ScLuO₂BrCl (Pmm2, no. 25)
functional: SevenNet-l3i5+D3(BJ) (machine-learned potential)
compression modulus: 34 GPa

Nb2Ru6B (Fm-3m)
functional: WC
volume per atom: 13.6 Å3/atom